DFT results

* ZnTaO4 (P-1): HSE06 hybrid DFT calculated smallest direct band-gap energy Eg,dir 4.55 eV
* (221̄)-oriented CaCd₂Te₃ surface (Cc): r2SCAN+rVV10 γ_surf 0.42 J/m^2